Simulation summary

When an unsupported (100) film with a thickness of 1.28 nm, made of NiSi in Pnma, #62 (20 atomic layers thick, terminated on each side by Si 0.87 Å above the next Ni plane before relaxation, ordered top-side F adsorption at 5.4×10¹⁴ atoms/cm², [010] transport at 300 K) is calculated with r2SCAN (remark: not checked against measurements), the ballistic conductance per unit width at E − E$_F$ = -0.2 eV is 9.15 G₀/nm, the ballistic conductance per unit width at E − E$_F$ = -0.1 eV is 9.33 G₀/nm, the ballistic conductance per unit width at E − E$_F$ = +0.1 eV is 8.14 G₀/nm and the ballistic conductance per unit width at E − E$_F$ = +0.2 eV is 8.58 G₀/nm.
When the dissociation of adsorbed Al(CH$_3$)$_2$ into adsorbed Al(CH$_3$) and CH$_3$ on mixed Al/Co-terminated CoAl(110) precovered with 14.3 aluminum atoms per nm² (in-plane cell area 0.91 nm²) is calculated with rev-vdW-DF2 (remark: this method missed its lab check on clean surfaces' barriers; no saddle, as the path falls straight to the products; the top lies below the separated reactants or products), the height of the proposed path's energy maximum above the individually adsorbed products is 0.98 eV.
When an O atom (bonded to 2 In and 1 Ga; 3.80 Å from the defect) at an O vacancy holding two H (charge 0; as two H on metals; the missing O was bonded to 3 In; nearest metals In at 2.1 Å, In at 2.2 Å, In at 2.2 Å, In at 3.0 Å and In at 3.4 Å) in amorphous In-Ga-Zn oxide (In:Ga:Zn = 4:1:1) is calculated with r2SCAN (remark: not checked against measurements; a learned potential made the glass; with the core hole its sign may differ), the initial-state O 1s core-level binding energy shift relative to the O average in the defect-free film is -0.03 eV and the change in the atom's initial-state O 1s binding energy on introducing the defect is 0.14 eV.
We ran DD-PBE0 on HSE06 geometries on the complex formed by a missing gallium atom and gallium-site calcium in beta-Ga$_2$O$_3$ (charge -1, spin 1/2, on the Ga site with 4 O at a mean 1.84 Å and the Ga site with 6 O at a mean 2.00 Å, about C1 symmetry, nucleus: O with 3 Ga at 1.83 to 1.95 Å, 2.56 Å from the atom with the most spin) and found that its isotropic part of the ¹⁷O hyperfine tensor is -4.20 MHz, its uniaxial hyperfine constant b of the oxygen-17 nucleus (A∥ = a + 2b) is -2.27 MHz, its oxygen-17 quadrupole coupling constant (QCC) is 6.98 MHz and its net unpaired spin inside the atomic Voronoi polyhedron is 0.011 electrons.
We ran PBEsol on rescaled r2SCAN geometries on an isolated [100] nanowire with a diameter of 1.29 nm, made of Al$_3$Ti in I4/mmm, #139 (Al3Ti-type (D022), 32 atoms per axial period, composition Al$_{24}$Ti$_8$) and found that its highest atom-resolved magnetic moment is 1.05 μ_B, its lowest signed atom-resolved magnetic moment (positive along the largest moment) is -0.05 μ_B and its signed sum of atomic magnetic moments in the 32-atom cell is 1.87 μ_B.
When a Ga atom (with a share of the trapped electrons; neighbours O at 1.92, 1.93 and 2.00 Å; H at 1.96 Å; nearest metal Ga at 2.49 Å; 1.47 Å from the defect) at an O vacancy holding one H (charge -1; as H on metal; the missing O was bonded to 2 Ga and 1 Zn; nearest metals Ga at 1.5 Å, Ga at 1.5 Å, Zn at 2.0 Å, Zn at 3.8 Å and In at 3.8 Å) in amorphous InGaZnO$_4$ is calculated with HSE06 on r2SCAN geometries (remark: such values missed their lab check; a learned potential made the glass; metals trap two of the electrons, and in HSE06 such forms are almost never as stable as charge +1), the gallium-71 quadrupolar coupling C_Q is -17.2 MHz and the electric-field-gradient (EFG) asymmetry η is 0.43.
We ran r2SCAN+rVV10 on a near-interface O vacancy complexed with 2 F atoms at a-Al$_2$O$_3$/monolayer WSe$_2$ (in the amorphous Al$_2$O$_3$, 1.7 Å away from interface 1) (remark: one site in one model; not checked against measurements) and found that its binding energy of 2 F relative to free atoms (positive = bound), in charge state 0 before and after is 11.92 eV, its binding energy (positive if bound) relative to 2 free F atoms (Fermi level at the VBM of monolayer WSe2) is 11.92 eV, its binding energy (positive if bound) relative to 2 free F atoms (Fermi level at mid-gap of monolayer WSe2) is 11.92 eV and its binding energy (positive if bound) relative to 2 free F atoms (Fermi level at the CBM of monolayer WSe2) is 11.92 eV.
We ran LAK on r2SCAN geometries on an O atom (bonded to 1 Ga and 2 Zn; 2.96 Å from the defect) at interstitial H (charge -1; as H on metal; nearest metals Zn at 1.6 Å, Zn at 1.7 Å, Zn at 2.3 Å, Zn at 2.5 Å and Ga at 2.9 Å) in amorphous gallium-zinc oxide (1:2 Ga:Zn) (remark: such values missed their lab check; a learned potential made the glass; usually not the lowest form at this charge) and found that its ¹⁷O quadrupole coupling constant (C_Q) is 3.27 MHz.
When an O atom (bonded to 1 In, 1 Ga and 1 Zn; 3.58 Å from the defect) (the higher in coupling of 2 such) at an O vacancy (charge +2; the missing O was bonded to 2 Ga and 1 Zn; nearest metals Zn at 2.0 Å, Ga at 2.3 Å, Ga at 2.6 Å, In at 3.0 Å and Ga at 3.7 Å) in amorphous In-Ga-Zn oxide (In:Ga:Zn = 1:4:1) is calculated with LAK on r2SCAN geometries (remark: such values missed their lab check; a learned potential made the glass; includes a lasting rearrangement of the glass), the ¹⁷O quadrupole coupling constant (C_Q) is 5.54 MHz.
We ran r2SCAN on an AlP(100) slab in F$\bar{4}$3m, #216 (slab thickness 19.2 Å, surface cell 1×1, ions relaxed, plane spacing d = 1.37 Å at the cut, as-cut terminations Al and P, Al side, P atom at depth 1.39 Å (outermost atom at 0)) (remark: may depend on the slab's thickness) and found that its atomic displacement along the outward surface normal from the bulk-truncated position is 0.01 Å, its in-plane displacement from the bulk position is 0.00 Å, its Bader charge is -2.12 e, its closest P-Al contact is 2.381 Å and its site-resolved magnetic moment is 0.05 μ_B.
We ran r2SCAN on r2SCAN+rVV10 geometries on a free-standing (111) slab of polar orthorhombic (Pca21) ZrO$_2$ with 6 cation layers (polar axis along c, 1×2 supercell (92 Å²) with 2 OH⁻ adsorbed on the positive surface and 2 H⁺ on the negative surface, 2 La substituting for Zr and 1 oxygen vacancy, dopants in the outermost cation layer of the negative polar surface) (remark: not checked against measurements; includes a lasting rearrangement of the host; sensitive to the arrangement of H) and found that its doping-induced change in the vacuum level difference (positive polar surface minus negative polar surface) is 0.56 eV.
We ran PBEsol on the band of the Hf-O stretch of OH bonded to Hf (one mode per cell) at the reacting site after the step (O)2Hf(NEtMe)2* + H2O → (O)2Hf(NEtMe)(OH)* + HNEtMe (earlier: Hf(NEtMe)4 binds at O-H and loses NEtMe as HNEtMe, then the grafted group loses NEtMe as HNEtMe to another O-H) on a-SiO$_2$ surface at a coverage of 4.1 OH/nm² (in-plane cell area of 1.5 nm²) (remark: one small patch, and a learned potential made the glass; the product may have lower forms) and found that its average length of the stretching bonds is 1.924 Å.
When Ti(CH3)2Cp2 adsorbed on N/Ti-terminated TiN(100) is calculated with rev-vdW-DF2 (remark: this method missed its lab check on binding energies), the ΔG of adsorption at 200 °C and a pressure of 10 Pa, harmonic adsorbate model is 0.45 eV, the ΔG of adsorption at 300 °C and a pressure of 10 Pa, harmonic adsorbate model is 0.72 eV and the ΔG of adsorption at 400 °C and a pressure of 10 Pa, harmonic adsorbate model is 0.98 eV.
When 2H-WSe$_2$:V (P63/mmc, 12.5% W-site substitution, [V] = 2.0×10²¹ cm⁻³) (non-SOC calculation, bulk layered phase, ordered array of charge-neutral dopants, undoped lattice constants from r2SCAN+rVV10) is calculated with TASK on r2SCAN+rVV10 geometries (remark: the same calculation in HSE06 missed its lab check), the optical hole mass with E$_F$ shifted rigidly in the undoped host bands to give the same hole count is 0.867 m_0 and the unscreened free-carrier plasma energy from rigid emptying of the undoped host's valence bands to the same hole concentration is 1.79 eV.
We ran rev-vdW-DF2 on S in place of one Si atom in the top plane of the Si/Ti-terminated C54-TiSi2(131) surface (axes a < b < c) and found that its height of S relative to the top atomic plane of the clean surface is 0.16 Å, its S displacement from the ideal lattice site is 0.24 Å, its S–Ti NN distance is 2.42 Å, its S–Si NN distance is 2.67 Å, its Bader charge on S is -1.05 e and its maximum displacement of the host atoms is 0.24 Å.
We ran B3LYP-D4/C-PCM on the intermediate in the aqueous oxidation of the Si-Si bond of SiH3-SiH3 (a cluster model of silicon) by H2O2 (4 further explicit waters, etchant at 1 mol/L, multistep oxidation; at this point: with the bond whole) and found that its Si–Si(leaving group) distance is 2.348 Å.